First-principles data

| crystal | symmetry | case | theory | remark | result |
|---|---|---|---|---|---|
| La-Li-Al compound LaLi3Al2 | P6/mmm | - | HSE12s | - | D(E) averaged from about 0.2 eV below to about 0.2 eV above EF 0.573 states/eV per atom |
| Fe4IrAl5 | P4/mmm | -1.6% biaxial strain in the (001) plane | DFT-PBEsol | - | D(E) averaged from about 0.2 eV below to about 0.2 eV above EF 0.899 states/eV per atom; spin polarization near EF -67.31 %; max. atomic spin moment ms 0.752 μB; strain energy 6.307 meV/atom; mean in-plane normal stress in the tension-positive convention -5.456 GPa |
| zirconium cobalt antimonide ZrCo2Sb2 | P-3m1 | pressure: 6 GPa | DFT-HSE06 | - | D(E) averaged from about 0.2 eV below to about 0.2 eV above EF 0.318 states/eV per atom |
| In2PbFeCl6 | R-3 | - | DFT-r2SCAN | - | D(E) averaged from about 0.2 eV below to about 0.2 eV above EF 0.534 states/eV per atom; spin polarization near EF -100 %; max. atomic spin moment ms 3.584 μB |
| NbSnSe4 | - | sheet, +1% biaxial strain in its plane | DFT-r2SCAN | - | D(E) averaged from about 0.2 eV below to about 0.2 eV above EF 0.468 states/eV per atom; strain energy 1.909 meV/atom; average in-plane stress (tensile positive) 0.677 N/m |
| Ti-W compound Ti4W5 | I4/mmm | uniaxially strained by +3.6% along [100] | r2SCAN-L | - | D(E) averaged from about 0.2 eV below to about 0.2 eV above EF 1.216 states/eV per atom |
| Ca-Mg-Pr compound CaMg6Pr | P-6m2 | - | DFT-HSE06 | - | D(E) averaged from about 0.2 eV below to about 0.2 eV above EF 0.808 states/eV per atom; spin polarization near EF 38.72 %; max. atomic spin moment ms 2.538 μB |
| Mn-Pt-Ni-Sn compound MnPtNiSn | F-43m | pressure: 4 GPa | DFT (LDA) | - | D(E) averaged from about 0.2 eV below to about 0.2 eV above EF 0.626 states/eV per atom; mean magnitude of the group velocity on the Fermi surface 4.717 10⁵ m/s; spin polarization near EF -28.89 %; max. atomic spin moment ms 3.419 μB |
| Pt-Zn-Al compound Pt4Zn3Al | I4/mmm | - | DFT-r2SCAN | - | D(E) averaged from about 0.2 eV below to about 0.2 eV above EF 0.202 states/eV per atom; G_Hill 79.75 GPa; polycrystalline Young's modulus (Hill) 211.2 GPa; elastic tensor component C11 292.7 GPa; elastic tensor component C12 163.8 GPa; elastic tensor component C13 156.1 GPa |
| Mg-In-Ga compound Mg3In2Ga3 | Immm | - | SG4 | - | D(E) averaged from about 0.2 eV below to about 0.2 eV above EF 0.388 states/eV per atom |
| Pb2HgSeTe2 | I4/mmm | - | OFR2 | - | D(E) averaged from about 0.2 eV below to about 0.2 eV above EF 0.214 states/eV per atom |
| Ti2TaCu6 | P6/mmm | at 4.5 GPa | revTPSS | - | D(E) averaged from about 0.2 eV below to about 0.2 eV above EF 0.483 states/eV per atom |
| zirconium tantalum tin telluride ZrTaSnTe6 | Cm | - | DFT-r2SCAN | - | D(E) averaged from about 0.2 eV below to about 0.2 eV above EF 0.262 states/eV per atom |
| zirconium titanium gallium carbide Zr5TiGa2C2 | Amm2 | - | SCAN+rVV10 | - | D(E) averaged from about 0.2 eV below to about 0.2 eV above EF 0.694 states/eV per atom |
| barium ruthenium oxide Ba3RuO6 | C2/m | - | GAM | - | D(E) averaged from about 0.2 eV below to about 0.2 eV above EF 0.557 states/eV per atom; spin polarization near EF 99.97 %; max. atomic spin moment ms 1.408 μB |
| Ta-In-Sn compound Ta6InSn | Pm-3 | - | DFT-r2SCAN | - | D(E) averaged from about 0.2 eV below to about 0.2 eV above EF 1.281 states/eV per atom |
| titanium iron antimonide TiFeSb | P6_3mc | - | DFT-HSE06 | doubtful | D(E) averaged from about 0.2 eV below to about 0.2 eV above EF 0.339 states/eV per atom; spin polarization near EF -30.15 %; max. atomic spin moment ms 2.534 μB |
| Y6NiGe2 | P-62m | -2% biaxial strain in the (10-10) plane | DFT-HSE06 | - | D(E) averaged from about 0.2 eV below to about 0.2 eV above EF 1.059 states/eV per atom |
| Zr-V-Cu-Ga compound ZrVCu2Ga4 | P4mm | uniaxially strained by -1.5% along [100] | DFT-r2SCAN | - | D(E) averaged from about 0.2 eV below to about 0.2 eV above EF 0.510 states/eV per atom; strain energy 1.569 meV/atom; uniaxial stress (+ tensile, − compressive) -2.258 GPa |
| TaNbC2 | P-6m2 | at 5 GPa | DFT (LDA) | - | D(E) averaged from about 0.2 eV below to about 0.2 eV above EF 0.396 states/eV per atom; mean magnitude of the group velocity on the Fermi surface 4.524 10⁵ m/s |
| fluorite-type AuIn2 | - | +3% biaxial strain in (110), no Poisson relaxation | DFT-r2SCAN | - | D(E) averaged from about 0.2 eV below to about 0.2 eV above EF 0.348 states/eV per atom; mean magnitude of the group velocity on the Fermi surface 11.75 10⁵ m/s; mean in-plane normal stress in the tension-positive convention 3.746 GPa |
| V-Ru compound VRu3 | P6_3/mmc | - | DFT-HSE06 | - | D(E) averaged from about 0.2 eV below to about 0.2 eV above EF 1.068 states/eV per atom |
| Hf3Sn | Cmcm | - | DFT-r2SCAN | - | D(E) averaged from about 0.2 eV below to about 0.2 eV above EF 0.689 states/eV per atom |
| zirconium palladium silicide Zr3Pd2Si4 | C2/m | - | BLYP | - | D(E) averaged from about 0.2 eV below to about 0.2 eV above EF 0.394 states/eV per atom |
| TaW2S4Se2 | Cm | +2.25% shear strain between [100] and [010] | r2SCAN+D3(BJ) | - | D(E) averaged from about 0.2 eV below to about 0.2 eV above EF 0.331 states/eV per atom |
| Ti2MnRh2CuGa2 | P-4m2 | - | AM05 | - | D(E) averaged from about 0.2 eV below to about 0.2 eV above EF 0.355 states/eV per atom |
| Ti-Ru-Pd compound Ti6RuPd | Pm-3 | - | DFT-r2SCAN | - | D(E) averaged from about 0.2 eV below to about 0.2 eV above EF 1.300 states/eV per atom |
| 1T''-niobium ditelluride | - | uniaxially strained by +0.75% along [010] | DFT-PBEsol | - | D(E) averaged from about 0.2 eV below to about 0.2 eV above EF 0.413 states/eV per atom; strain energy 0.367 meV/atom; uniaxial stress (+ tensile, − compressive) 0.711 GPa |
| Rh-Hf compound RhHf | Pm-3m | - | optB88-vdW | - | D(E) averaged from about 0.2 eV below to about 0.2 eV above EF 0.910 states/eV per atom; mean magnitude of the group velocity on the Fermi surface 5.558 10⁵ m/s |
| Zr-Mn-Hg compound Zr2MnHg | P4/mmm | pressure: 7.5 GPa | DFT-r2SCAN | - | D(E) averaged from about 0.2 eV below to about 0.2 eV above EF 0.759 states/eV per atom; mean magnitude of the group velocity on the Fermi surface 3.251 10⁵ m/s |
| Li-Au-Cu compound Li4AuCu3 | Pmm2 | - | DFT (LDA) | - | D(E) averaged from about 0.2 eV below to about 0.2 eV above EF 0.275 states/eV per atom |
| CuInSn | F-43m | +1% uniaxial strain along [100] | MVS | - | D(E) averaged from about 0.2 eV below to about 0.2 eV above EF 0.324 states/eV per atom; mean magnitude of the group velocity on the Fermi surface 11.53 10⁵ m/s |